First-principles data

We ran r2SCAN with a full core hole on an O atom (neighbours Ga at 1.79 Å (which has 4 O), In at 2.09 Å (5 O), In at 2.21 Å (4 O); 2.82 Å from the defect) at an O vacancy (charge 0; the missing O was bonded to 1 In, 1 Ga and 1 Zn; nearest metals In at 1.5 Å, Zn at 1.7 Å, Ga at 2.7 Å, Zn at 2.9 Å and Zn at 3.5 Å) in InGaZnO₄ in a low-density amorphous state at 4.75 g/cm³ (remark: such values missed their lab check; a learned potential made the glass; includes a lasting rearrangement of the glass) and found that its O K-edge XAS onset shift vs. the same atom in the defect-free structure is -0.51 eV and its O K-edge XANES centroid shift (same atom, with defect minus without) is -0.02 eV.